Simulation summary

Q: What does HSE06 give for antisite P on the Ga sublattice in gallium phosphide (charge -1, spin 1/2, about C3v symmetry, nucleus: Ga with 4 P at 2.32 to 2.38 Å, 4.66 Å from the atom with the most spin, mean of 3 alike)?
A: The spin-up minus spin-down electron count in the atom's Voronoi cell is 0.002 electrons and the Nd↑ − Nd↓ in the atom's PAW sphere is 0.001 electrons.

Task: estimate the PBEsol on r2SCAN geometries result for Ru_i diffusion in hafnium carbide (Fm-3m, #225) (remark: not checked against measurements).
Answer: activation energy for migration in three dimensions 0.77 eV and formation energy of the highest transition state for Ru migration, referenced to bulk Ru 9.56 eV

Q: What does G0W0@ωB97X-D3(BJ)//ωB97X-D3(BJ) give for gaseous Rh(C5Me5) (name: (pentamethylcyclopentadienyl)rhodium) (remark: not checked against measurements)?
A: The ionization energy of occupied level 7, counted from the highest, degenerate levels grouped is 9.4 eV, the ionization energy of occupied level 8, counted from the highest, degenerate levels grouped is 11.2 eV, the ionization energy of occupied level 9, counted from the highest, degenerate levels grouped is 11.4 eV, the ionization energy of occupied level 10, counted from the highest, degenerate levels grouped is 11.6 eV, the ionization energy of occupied level 11, counted from the highest, degenerate levels grouped is 12.4 eV and the ionization energy of occupied level 12, counted from the highest, degenerate levels grouped is 13.1 eV.

Task: estimate the r2SCAN molecular dynamics result for one impact of a neutral 25 eV Cl atom on fluorinated m-HfO2(-111) (18.3 F/nm²) (normal incidence, aimed 0.1 Å from the highest Hf atom, on a line passing 0.54 Å from an F 1.8 Å above the top and 0.10 Å from an Hf at the top, slab at 0 K, depths below the host's highest atom, negative above it) (remark: one trajectory, not a mean).
Answer: kinetic energy of the projectile at t = 0.8 fs 25.05 eV, kinetic energy of the projectile at t = 6.2 fs 25.09 eV, kinetic energy of the projectile at t = 11.6 fs 24.41 eV, kinetic energy of the projectile at t = 17.3 fs 18.62 eV, kinetic energy of the projectile at t = 21.1 fs 12.21 eV and kinetic energy of the projectile at t = 25.4 fs 8.41 eV

Q: What does optB88-vdW//rev-vdW-DF2 give for the reaction Mo((CH3)3CN)2Cl2* + H* → Mo((CH3)3CN)2Cl* + HCl* on Mo(110) precovered with 11.4 H per nm² (1.75 nm² cell) (remark: the same calculation in rev-vdW-DF2 missed its lab check on clean surfaces' barriers; only an estimate, as no saddle converged)?
A: The barrier height from the separately adsorbed reactants is 2.73 eV.

Q: What does rev-vdW-DF2 give for an ordered monolayer of the alcohol C8H18O (R-OH → RO* + H*, R = octyl, H* on a surface anion) on clean MgO(100) surface (areal density 4.55 nm⁻², 2-molecule supercell) (remark: this kind of calculation missed its lab check; such changes were mostly too negative; protons moved, so the layer isn't quite the equation's product)?
A: The vacuum level shift ΔE_vac on coating, excluding band bending is 0.03 eV.

Task: estimate the PBEsol on HSE06 geometries result for Pb on Si's site in α-quartz SiO2 (P3221) (charge -1, spin 1/2, about C1 symmetry, nucleus: O with 1 Si at 1.57 Å and 1 Pb at 2.11 Å, 2.11 Å from the atom with the most spin).
Answer: ¹⁷O isotropic hyperfine coupling constant -62.3 MHz, electron–nuclear dipolar coupling constant T for ¹⁷O (A∥ = A_iso + 2T) -10.0 MHz, ¹⁷O quadrupole coupling constant -4.41 MHz and spin-up minus spin-down electron count in the atom's Voronoi cell 0.066 electrons

Q: What does r2SCAN+rVV10 on rescaled r2SCAN geometries give for C at an interstitial site in silver (Fm-3m, #225) (C at the most stable site, with 6 Ag neighbors, diamond reference) (remark: the same calculation in r2SCAN missed its lab check on heats of solution)?
A: The E_sol (no ZPE) is 4.10 eV.

Task: estimate the B3LYP-D4/C-PCM result for the first transition state in the aqueous cleavage of the Si-O bond of Si(OH)F2-OH by HF with HCl (3 further explicit waters, etchant at 1 mol/L, its parts already together, associative path; at this point: Si-F forms and H transfer).
Answer: Si(central)–O(leaving) bond length 1.640 Å, absolute value of the imaginary frequency 224 cm⁻¹, internuclear distance of the nascent Si–F bond 2.273 Å and angle between the incoming and leaving groups at the reaction center 81 deg

Q: What does r2SCAN+rVV10//rev-vdW-DF2 give for Rh(cyclo-CH2CH2CHCHCH2CHCHCH)* → Rh* + cyclo-CH2CH2CHCHCH2CHCHCH* on Rh(100) (remark: this method puts whole depositions too far uphill)?
A: The ΔrE for separately adsorbed species is -0.23 eV.

Q: What does rev-vdW-DF2//r2SCAN+rVV10 give for the reaction HF(g) → F(surface) + 1/2 H2(g) on HfN(100) + 29.4 F/nm² (adsorbed on the bare surface) (0.81 nm² surface cell) (remark: not checked against measurements; a rebuilt layer, which a real surface needn't reach; the slab may be too thin)?
A: The mean ΔE_rxn from zero up to this coverage is -1.42 eV.

Q: What does r2SCAN+rVV10 give for a 2-atom Mo cluster on bare IrO2(110) (remark: the thin slab distorts; this method missed its lab check; reactions weren't searched for, so a lower one may exist)?
A: The relative energy of the surface-bond-cleaving geometry versus the lowest-lying intact geometry is -1.76 eV.